We ran HSE06-D3(BJ)//r2SCAN+rVV10 on the etch step (*C)3CF + F(g) → (*C)2CF2 + *C• (F• breaking the C-C back bond) on mono-F-terminated diamond(111) (one F per top C) (0.88 nm² surface cell) (remark: not checked against measurements) and found that its pre-reaction adsorption energy, negative for a bound state is -0.03 eV.

We ran RPBE//r2SCAN+rVV10 on the etch step (*O)2SiF2 + Cl(g) → (*O)SiClF2 + *O• (Cl• breaking the Si-O back bond, from the Si side) on amorphous SiO₂ film surface carrying 4.1 fluorine atoms per nm² (Si site, starting bonds (Å): F 1.56, F 1.58, O 1.60, O 1.61, cell 1.45 nm²) (remark: not checked against measurements; one patch of a glass that a learned potential made; one site of one small amorphous model; the surface is metastable, as it has a lower form; without the halogen atom's spin-orbit coupling) and found that its pre-reaction adsorption energy, negative for a bound state is 0.09 eV, its reaction energy relative to the separated reactants is 1.07 eV and its E_rxn at the lowest-energy site found, separated reactants → product is 0.91 eV.

When the reaction AsH3(g) + Cl* → AsH2* + HCl(g) (exchange with a surface group; the two bonds swap partners) at a surface Sn atom next to Ge on Cl-passivated Ge(001)-(2×1) (2.56 nm² surface cell) is calculated with rev-vdW-DF2//r2SCAN+rVV10 (remark: not checked against measurements), the adsorption energy prior to reaction, negative for binding is -0.16 eV, the E(separated products) − E(separated reactants) is -0.12 eV, the reaction energy to the adsorbed product state, referenced to the separated reactants, before desorption is -0.16 eV and the desorption energy of the gas-phase product is 0.04 eV.

We ran RPBE//r2SCAN+rVV10 on the etch step HF(g) → F (on 1 Mo) + H (on 1 N) (HF splitting its H-F bond, starting over Mo and N) on bare (001) surface of β-Mo₂N (1.44 nm² surface cell) (remark: not checked against measurements; its electronic state is in doubt; r2SCAN+rVV10's magnetism here may be an artefact; the surface is metastable, as it has a lower form) and found that its pre-reaction adsorption energy, negative for a bound state is -0.06 eV and its reaction energy relative to the separated reactants is -0.76 eV.

We ran r2SCAN+rVV10 on the ligand transfer F* + SiCl3(CH3) → Cl* + SiFCl2(CH3), which hands Cl to a top Hf atom (originally bonded to 6 F) on HfF4(100) (1.52 nm² cell) (remark: not checked against measurements) and found that its pre-reaction adsorption energy, negative for a bound state is -0.77 eV, its energy of reaction between the separated reactants and the separated products is -0.28 eV, its reaction energy to the adsorbed products, referenced to the separated reactants, excluding desorption is -0.86 eV and its desorption energy of the volatile product is 0.57 eV.

When the ligand transfer F* + TiCl4 → Cl* + TiFCl3, which hands Cl to a top Al atom (originally bonded to 3 O and 3 F; already with 1 Cl in place of as many F) on fluorinated α-Al₂O₃(0001) with 15.3×10¹⁴ F/cm² (1.37 nm² surface cell) is calculated with ωB97M-V//r2SCAN+rVV10 (remark: not checked against measurements), the pre-reaction adsorption energy, negative for a bound state is -0.40 eV and the reaction energy with the surface in its lowest-energy configuration found, separated reactants to separated products is 1.01 eV.

When the etch step *NH + HI(g) → I (on 1 Al) + *NH-H (HI splitting its H-I bond) on AlN(101̄0) with each surface Al terminated by one F and each surface N by one H (0.93 nm² surface cell) is calculated with HSE06-D3(BJ)//r2SCAN+rVV10 (remark: not checked against measurements), the pre-reaction adsorption energy (negative = favorable) is -0.51 eV and the product energy relative to the separated reactants is 1.67 eV.

When the etch step (*N)2(*NH)Si(OH) + HCl(g) → (*N)2SiCl(OH)···*NH2 (HCl adding across the Si-N back bond (to *NH)) on β-Si₃N₄(0001) with NH₂ and NH coverages of 6.0 and 6.0 nm⁻² (1.50 nm² surface cell) is calculated with HSE06-D3(BJ)//r2SCAN+rVV10 (remark: not checked against measurements; a proton is already shared or passed in the adsorbed state), the pre-reaction adsorption energy (negative = favorable) is -1.01 eV.